Compound	Case	Theory	Remark	Result
aqueous cleavage of the Si-N bond of Si(OSi(OH)3)(OH)2-NHSiH3 (a cluster model of nitride with silica on it) by two HF	explicit solvation by 3 extra waters, 1 molar etchant in preassociated form, associative channel	ωB97M-V/SMD//B3LYP-D4	this method missed its lab check; ωB97M-V's Si-N barriers are far below those from measured etch rates	Gibbs energy barrier at 25 °C (largest rise from the reactants or any minimum reached first) 29.8 kJ/mol; log10 of the Eyring rate per bond in s⁻¹ (25 °C, 1 mol/L of preassociated etchant) 7.6
(-111) surface of monoclinic HfO2, hydroxylated with 2.3 terminal and 2.3 bridging OH per nm²	reaction O-InMe2* + H2O → O-InMe(OH)* + CH4 (co-reactant's ligand exchange; following O-H* + InMe3 → O-InMe2* + CH4; the grafted In is bonded to one O and one OH of the surface), lateral cell size 1.31 nm²	r²SCAN+rVV10	-	highest occupied level of the slab (after the step, with any gaseous product gone, relative to vacuum) -6.33 eV; lowest unoccupied level of the slab (after the step, with any gaseous product gone, relative to vacuum) -1.58 eV; change in the cell's outward dipole (after the step, with any gaseous product gone, from the surface before the step) 0.30 e Å
Rh(C2H4)2 on Rh(100)	-	rev-vdW-DF2	-	net Bader charge on the adsorbate -0.08 e; work function change on adsorption (one adsorbate per 1.16 nm²) -0.79 eV; highest harmonic wavenumber of the adsorbate 3089 cm-1
OH-terminated α-Al2O3(0001) with 15.3 bridging OH nm⁻²	band of the Hf-O stretch of O bonded to C and Hf (mixed with the motion of the slab's own bonds; skeletal bend at Al bonded to six O; 2 modes per cell) at the reacting site after the step O-H* + Hf(OMe)4 → O-Hf(OMe)3* + MeOH, A_cell = 1.4 nm²	rev-vdW-DF2	not checked against measurements; the product may have lower forms; less sure, as it couples to atoms that were held	infrared intensity (per cell, field normal to the surface) 21 km/mol
interstitial Cl in a-InGaZnO4 at a reduced density of 4.75 g/cm³	mean value over the sites	hybrid DFT (HSE06)	a learned potential made the glass; not checked against measurements; a lower hop is often missed; one hop doesn't show how mobile it is	lowest single-hop barrier (charge -1, Cl moves to another place) 0.82 eV
GaN(10-10) whose top Ga and N atoms carry one OH and one H respectively, after Cl has displaced 4.1 OH per nm²	A = 0.99 nm² per surface cell	r²SCAN+rVV10	-	mean Bader charge before the modification (surface Ga bonded to 1 Cl of the added atoms) 1.75 e; mean Bader charge after the modification (surface Ga bonded to 1 Cl of the added atoms) 1.67 e; mean length of the intact back bonds to N before the modification (surface Ga bonded to 1 Cl of the added atoms) 1.946 Å; mean length of the intact back bonds to N after the modification (surface Ga bonded to 1 Cl of the added atoms) 1.943 Å
amorphous SiO2 with 4.1 OH per nm²	band of the twist of CH2 bonded to C and N (mixed with the wag of CH2 bonded to C and N; the higher in wavenumber of 2 such; one mode per cell) at the reacting site before the step O-H* + (O)2Hf(NEtMe)2* → (O)3Hf(NEtMe)* + HNEtMe (earlier: Hf(NEtMe)4 binds at O-H and loses NEtMe as HNEtMe, then the grafted group loses NEtMe as HNEtMe to another O-H), 1.5 nm² cell	r²SCAN+rVV10	not checked against measurements; one small patch, and a learned potential made the glass	infrared intensity (per cell, field normal to the surface) 0.6 km/mol
the aqueous cleavage of the Si-Ge bond of Si(OH)3-GeH3 (a cluster model of SiGe) by OH⁻ with N(CH3)4⁺	3 further explicit waters, etchant at 1 mol/L, its parts already together, associative path	PBE0-D3(BJ)/SMD//B3LYP-D4	this method missed its lab check; the change with temperature is unreliable; ωB97M-V's barriers for Ge and SiGe are far above those from measured etch rates	log10 of the Eyring rate per bond in s⁻¹ (80 °C, 1 mol/L of preassociated etchant) 3.3